Simulation summary

r2SCAN+rVV10 run on a-Si3N4 with 4.3 NH2 sites and 4.3 NH sites per nm² of surface, C atom (in CH3O3S; bonded to 3 H and S) of reacted MeSO3H (split into CH3O3S (on Si) and H (on N)), coverage 0.86 per nm² (remark: one small patch, and a learned potential made the glass; the surface is metastable, as it has a lower form; other products may be lower) finished: bond distance R(C–H) = 1.09 Å, bond distance R(C–S) = 1.77 Å, vertical distance above the highest heavy atom of the adsorbate-free surface = 2.5 Å
LDA run on polar orthorhombic (Pca21) Hf0.5Zr0.5O2 with Al on 6.25% of the cation sites and compensating vacancies on 1.56% of the O sites, (111) film at +1% biaxial strain, one quasi-random Hf15Zr15Al2O63 cell, uniform polarization reversal with oxygen crossing the cation planes, through Pbcm (remark: not checked against measurements) finished: transition-state energy for polarization switching, relative to the initial polar state = 148.3 meV per formula unit, energy difference between the reversed and initial states at fixed dopant positions = 14.6 meV per formula unit, Psp (half the switching charge along c) = 72.4 μC/cm2
rev-vdW-DF2//r2SCAN+rVV10 run on (111) surface of iridium carrying 3.9 Br per nm² on the terrace, etch step *IrBr2 + *Br → IrBr3(g) (the Ir is an adatom, and takes Br from the terrace), 1.02 nm² cell (remark: not checked against measurements) finished: energy change of the surface reaction up to the adsorbed products, without desorption = 0.02 eV
HISS run on amorphous indium zinc oxide (1:5 In:Zn) with one O replaced by N, at an O site originally bonded to Zn at 2.00 Å, Zn at 2.11 Å, In at 2.15 Å, In at 2.21 Å, Fermi level at the conduction band minimum, against ½N2 and ½O2 (remark: a learned potential made the glass; not checked against measurements, and a related check on crystals missed; a single hole may be bound too weakly; one site in one model) finished: E_f (q = 0) = 4.77 eV
r2SCAN on a learned potential's geometries run on added fluorine atom in amorphous Ti37Al27C36, mean over cells (remark: a learned potential made the glass) finished: mean hop length along the easiest endless path = 1.6 Å
PBEsol run on the Si vacancy on Rh/Si-terminated MnP-type RhSi(010), ideal cut (remark: the same calculation in r2SCAN missed its lab check on pure metals' adatoms; a lower path may exist) finished: hopping barrier along [100] = 1.42 eV, Q∥ (E_f + Em) for diffusion parallel to [100], stoichiometric crystal at 300 °C = 2.25 eV, migration barrier across [100] = 1.46 eV, diffusion activation energy normal to [100], including the defect formation energy, for the stoichiometric crystal at 300 °C = 2.29 eV
B3LYP-D4/C-PCM with 12 explicit outer waters run on aqueous [LaF3(H2O)5], dodecahedral, singlet finished: average bond distance r(La–F) = 2.426 Å, mean lanthanum–oxygen distance for inner-sphere water ligands = 2.689 Å, number of H-bonds donated to outer-shell waters = 8, H-bond count with outer waters (solute as acceptor) = 8
LDA on r2SCAN+rVV10 geometries run on Cr_Ga substitutional defect at the 180° DW on (10-10) in wz-GaN, the zigzag inversion boundary IDB*, charge 0, one defect per 99 Å² of wall, wall moving held flat (remark: not checked against measurements) finished: Eb of the pristine domain wall (same wall area) = 3.459 eV
CCSD(T)//ωB97X-D3(BJ) run on reaction AlCl3(PH3)(g) → AlCl3(g) + PH3(g) (remark: not checked against measurements) finished: energy required to break the bond at T = 0 K = 0.76 eV
HSE06 ΔSCF on r2SCAN geometries run on diamond cubic Si in Fd-3m, Ga on Si's site, charge -1, atom: Si with 3 Si at 2.34 to 2.35 Å and 1 Ga at 2.38 Å, 2.4 Å from the defect (remark: such values missed their lab check; one k-point can split like atoms by about 0.3 eV; the frozen core may make Si's shifts 10 to 20% too large) finished: change in silicon 2p binding energy from its perfect-crystal value = -0.74 eV
LAK on r2SCAN geometries run on amorphous InGaZnO4 with a low mass density of 4.75 g cm⁻³, In atom (bonded to 4 O at 2.02 to 2.10 Å), defect-free, quenched sample 4 (remark: such values missed their lab check, which had only other elements; a learned potential made the glass) finished: C_Q(¹¹⁵In) = 332 MHz
RPBE//rev-vdW-DF2 run on Ru(C2H4)* → Ru* + C2H4* on the Ru(10-11) surface (remark: DFT didn't follow the whole path) finished: energy barrier for the surface reaction from the adsorbed initial state = 0.70 eV
transition-state theory on r2SCAN+rVV10 (no better than guessing on published processes) run on bare Ru(0001) vs. methylated a-SiO2 as a SiOCH model (2.8 nm⁻² Si-CH3, 1.4 nm⁻² OH), initial uptake of RuO4 after the inhibitor butyl(dimethylamino)dimethylsilane (100 Pa; a full layer wherever it stays), precursor at 10 Pa (remark: this method missed its lab check on sticking probabilities; first steps on ideal surfaces, not a film's selectivity; one patch of a glass that a learned potential made; the slab may have a lower form; this approach missed its lab check on selectivity; uptake on Ru(0001) may be too high; uptake on SiOCH may be too low) finished: log10 of the relative uptake rate on Ru(0001) versus SiOCH at 150 °C = 9.7, log10 of the relative uptake rate on Ru(0001) versus SiOCH at 250 °C = 8.4, log10 of the relative uptake rate on Ru(0001) versus SiOCH at 350 °C = 7.8
harmonic transition-state theory on optB88-vdW//rev-vdW-DF2 run on H2O* → OH* + H* on Rh(111) precovered with 7.9 O/nm², 1.01 nm² cell (remark: the same calculation in rev-vdW-DF2 missed its lab check on clean surfaces' barriers; the layer rearranges into a higher form than its reference, and a lower one may exist; the barrier may be too high, as the path starts above the reactants' lowest state; the search may have missed a lower arrangement of the layer) finished: log10(kf/s⁻¹) at 200 °C = -7.5, log10(kf/s⁻¹) at 300 °C = -4.0, log10(kf/s⁻¹) at 400 °C = -1.4, log10 kb (s⁻¹ per site, unit coverages) at 300 °C = 5.1
RPBE run on Al substituting for Ir at the Σ3 (111)[1-10] symmetric tilt grain boundary in CsCl-type IrAl, one antisite atom per 0.62 nm² (remark: not checked against measurements) finished: solute segregation energy to the energetically preferred site from a substitutional site in bulk IrAl (negative if bound) = -1.65 eV
r2SCAN run on quartz (SiO2) in P3_221, complex of H in an interstitial position and interstitial O, charge +1, C1 symmetry, local vibrational mode: the 2nd highest of 3, a bend or wag of H across its bond to O finished: ν_harm(¹⁸O) − ν_harm(¹⁶O) for isotopic substitution of the defect O = -2.8 1/cm, change in harmonic vibrational wavenumber when one ¹⁶O located 1.46 Å from the defect's oxygen is replaced by ¹⁸O = -1.7 1/cm
ωB97M-V//ωB97X-D3(BJ) run on gas-phase dissociation BHMeCl⁻ → BHCl + CH3⁻ (remark: not checked against measurements; the ion is at best metastable) finished: 0 K dissociation energy = 4.22 eV
ωB97M-V//r2SCAN+rVV10 run on hydroxylated monoclinic HfO2(-111), with 2.3 terminal OH and 2.3 bridging OH per nm², reaction O-H* + Ru(EtCp)2 → O-Ru(EtCp)* + EtCpH (first ligand exchange), 1.31 nm² cell (remark: not checked against measurements; the reference surface relaxed to a lower form) finished: adsorption energy before reaction, E(adsorbed) − E(separated) = -1.13 eV, reaction energy with both reactants and products at infinite separation = 2.08 eV, best-site reaction energy including product desorption, from separated reactants to separated products (best of the sites found) = 0.68 eV, pre-desorption reaction energy, from separated reactants to adsorbed products = 0.74 eV, desorption energy E_des (gaseous product) = 1.34 eV
r2SCAN+rVV10//rev-vdW-DF2 run on the reaction SiBrCl3* → SiCl3* + Br* on Si-terminated C54-TiSi2(111) (remark: the same calculation in rev-vdW-DF2 missed its lab check) finished: energy barrier for the surface reaction from the adsorbed initial state = 0.57 eV, transition-state level on the energy profile, with the gas-phase reactant as zero = 0.15 eV
scalar-relativistic PBE0 run on Nb–Ru pair (neutral atoms, isolated), lowest electronic state found, head-on collision, by centre-of-mass energy (remark: not checked against measurements) finished: classical turning point at 1000 eV = 0.674 Å, classical turning point at 3000 eV = 0.478 Å
ωB97M-V/SMD//B3LYP-D4 run on second intermediate in the aqueous cleavage of the W-O bond of WO2(OH)-OWO2OH (a cluster model of WO3) by H2O2 (keeping its O-O bond), 3 further explicit waters, etchant at 1 mol/L, a path on which the metal first binds the new group; at this point: with the bond whole and a new group other than water on the metal finished: W-O WBO (bond to leaving group) = 0.16, intrinsic atomic orbital partial charge on the central tungsten atom = 2.06 e, intrinsic atomic orbital (IAO) charge of the departing oxygen = -0.79 e
DD-PBE0 run on O-site Cl dopant in amorphous InGaZnO (In/Ga/Zn = 1/3/6), mean over sites, Fermi level at the conduction band minimum, against ½Cl2 and ½O2 (remark: a learned potential made the glass; not checked against measurements) finished: E_f (q = +1) = 2.27 eV
LAK on r2SCAN geometries run on amorphous In-Zn oxide (In:Zn = 2:1), O atom (bonded to 2 In and 1 Zn; 3.61 Å from the defect) at an O vacancy holding two H (charge 0; as two H on metals; the missing O was bonded to 4 In; nearest metals In at 2.1 Å, In at 2.2 Å, In at 2.7 Å, In at 3.0 Å and In at 3.5 Å) (remark: such values missed their lab check; a learned potential made the glass; the structure isn't a minimum in HSE06) finished: electric quadrupole coupling constant C_Q of the O-17 nucleus = 4.82 MHz
RPBE run on diamond-cubic Ge, B at a substitutional site, at the measured lattice, charge -1, Td symmetry finished: mean B–Ge distance over 4 neighbors of the defect B atom in a 64-site cell with one k-point = 2.139 Å